formula; system; method; remark; CQ(⁴⁷Ti) [MHz]; site spin magnetisation (Voronoi-cell integration) [electrons]
anatase titanium dioxide; Al_Ti defect, charge 0, spin 1/2, about Cs symmetry, nucleus: Ti with 6 O at 1.88 to 2.28 Å, 2.28 Å from the atom with the most spin; r2SCAN on HSE06 geometries; a lower, rearranged state exists; 28.1; -0.011